{"formula": "osmium monosilicide (OsSi)", "sg": "No. 221", "case": "freestanding 0.44-nm-thick (100)-oriented thin film, 3-atomic-layer slab with two Si-terminated surfaces", "xc": "PBEsol on rescaled r²SCAN geometries", "remark": "not checked against measurements", "per-atom excess energy E_exc vs. bulk (0 K, extra atoms vs. diamond Si) [eV/atom]": 0.671, "excess energy normalized by nominal surface area (T = 0 K, extra atoms referred to diamond-phase Si) [J m⁻²]": 1.87}
{"formula": "monoclinic zirconium(IV) oxide", "case": "Be_Zr, overall spin moment 0 μB when the defect charge is 0, 1 μB when it is -1, metastable arrangement when it is 0", "xc": "hybrid DFT (HSE06)", "remark": "it has rearranged away from the named sites; the same atoms are lower as another defect; one charge is never the lowest (negative U); from an extrapolated curve; such barriers missed their lab check, and real ones can be far lower", "ΔEb for electron capture, q = 0 (classical, from potential energy curves along the configuration coordinate) [eV]": 0.01, "non-radiative electron-capture barrier by Marcus theory, starting from charge state 0 [eV]": 0.01}
{"formula": "O vacancy plus F close to the interface between monoclinic-phase HfO2(001) and amorphous SiO2", "case": "at a depth of 0.5 Å in monoclinic HfO2 from interface 2", "xc": "TASK", "remark": "one site in one model; a metastable level in HSE06; includes a wider rearrangement of the stack; the same calculation in HSE06 missed its lab check", "E(0/-1) − Ev, m-HfO2 [eV]": 3.59}
{"formula": "cubic gallium monoarsenide", "case": "Nb_Ga, total magnetization (μB): 1 for q = +1, 2 for q = 0", "xc": "HSE06 + one-dimensional multiphonon theory", "remark": "other routes probably dominate; such values missed their lab check badly, and real capture can be far faster", "hole-capture cross section of the 0 charge state at 300 K, direct multiphonon process [cm²]": 2e-18, "hole-capture cross section of the 0 charge state at 150 K, direct multiphonon process [cm²]": 1.1e-18, "hole-capture cross section of the 0 charge state at 450 K, direct multiphonon process [cm²]": 2.6e-18, "direct multiphonon rate coefficient for hole capture at T = 300 K into the defect with initial charge q = 0 [cm³/s]": 3e-11, "apparent activation energy Eσ for hole capture at charge 0, from the cross-section near 300 K [eV]": 0.02}
{"formula": "O vacancy near the SiO2/4H-SiC interface on the polar basal-plane faces", "case": "1.2 Å into the amorphous SiO2 from interface 2, the C face, (000-1), of 4H-SiC against SiO2, total charge 0, reaction: among the atoms of Si-Si + H2, a step that breaks H-H and forms Si-H and Si-H", "xc": "hybrid DFT (HSE06)", "remark": "one path at one site in one model; a more direct path may be much lower; not checked against measurements", "activation energy of the forward reaction [eV]": 0.81, "energy of the transition state relative to the final state [eV]": 2.85}
{"formula": "a single Al adatom on Cu(111) under 3% of biaxial compression", "xc": "transition-state theory on r²SCAN+rVV10", "remark": "not checked against measurements; only a scale, as the barrier is under 3 kT", "site-to-site jump frequency per path along the easiest direction at 25 °C [s⁻¹]": 4.8e+11, "site-to-site jump frequency per path along the easiest direction at 100 °C [s⁻¹]": 6.7e+11, "site-to-site jump frequency per path along the easiest direction at 250 °C [s⁻¹]": 9.8e+11, "site-to-site jump frequency per path along the easiest direction at 400 °C [s⁻¹]": 1.2e+12}
{"formula": "the reaction SiH2Cl2* → SiHCl2* + H* on Si-terminated TaSi2(10-12) precovered with 6.5 I per nm²", "case": "1.53 nm² cell", "xc": "RPBE//rev-vdW-DF2", "remark": "the surface itself rearranges; an adsorbed state may be short-lived; it may split as it lands; the barrier may be too high, as the path starts above the reactants' lowest state; the layer rearranges into a higher form than its reference, and a lower one may exist; the search may have missed a lower arrangement of the layer; the reactant is unbound in this method, so this means little", "reaction barrier measured from the adsorbed reactant [eV]": 3.84}
{"formula": "GeSe in the amorphous state", "case": "reaction Ge-Se + H2O → Ge-OH + H-Se of one molecule with one Ge-Se bond, for one 2.52 Å Ge–Se bond chosen for its low-energy transition state, attacked Ge coordinated by 3 Se, leaving Se by 2 Ge, Ge–Se–Ge angle 89°", "xc": "r²SCAN on r²SCAN+rVV10 geometries", "remark": "barely checked against measurements; a learned potential made the glass; probably about 0.2 eV too low, to judge by coupled cluster on molecules; the attacked bond doesn't fully break; a higher saddle may lie on the way", "reaction barrier measured from the free molecule and the empty glass [eV]": 0.68, "reaction barrier measured from the molecule's most stable state beside the bond [eV]": 0.87}
{"formula": "gas-phase reaction RuCp2 + Si(OH)(OSiH3)3 → RuCp(OH) + Si(OSiH3)3(cyclo[CHCHCHCHCH])", "case": "second reactant: a molecular model of a lone silanol; surface modeled: silica", "xc": "ωB97M-V//ωB97X-D3(BJ)", "remark": "not checked against measurements; another of the model's groups binds in the highest saddle, which may lie too low", "enthalpy of the singlet transition state for step 1 of 2 relative to the separated reactants at 298 K [kJ mol⁻¹]": 217.3}
{"formula": "InGaZnO4 in the amorphous state", "case": "H atom (neighbours Zn at 1.67 Å (which has 3 O), Zn at 1.70 Å (3 O); nearest O at 2.47 and 2.49 Å) at an O vacancy holding one H (charge 0; as H on metal; the missing O was bonded to 2 Ga and 2 Zn; nearest metals Zn at 1.7 Å, Zn at 2.0 Å, Ga at 2.2 Å, Ga at 2.4 Å and Zn at 3.4 Å)", "xc": "HSE06 on r²SCAN geometries", "remark": "not checked against measurements; a learned potential made the glass; this form is never the stable one in HSE06", "one-third of the trace of the ¹H hyperfine tensor [MHz]": 9.3, "¹H hyperfine interaction along the principal axis of weakest coupling [MHz]": 7.9, "principal ¹H hyperfine coupling constant of intermediate magnitude [MHz]": 8.6, "¹H A-tensor principal value (largest by absolute value) [MHz]": 11.4}
{"formula": "an antiparallel bilayer of CdCl2 sliding from AbC AcB to AbC BaC stacking", "case": "sites lettered from the bottom, anions in capitals", "xc": "rev-vdW-DF2", "remark": "the same calculation in r2SCAN+rVV10 missed its lab check", "Frenkel–Kontorova width of a shear-type domain wall [nm]": 2.75}
{"formula": "a-InGaO (In:Ga = 2:1)", "case": "In atom (bonded to 5 O; 3.55 Å from the defect) at an O vacancy holding one H (charge +1; as H on metal; the missing O was bonded to 2 In and 1 Ga; nearest metals In at 1.9 Å, Ga at 2.0 Å, In at 2.5 Å, In at 3.4 Å and In at 3.4 Å)", "xc": "LAK on r²SCAN geometries", "remark": "such values missed their lab check, which had only other elements; a learned potential made the glass", "¹¹⁵In quadrupolar coupling constant C_Q [MHz]": 331}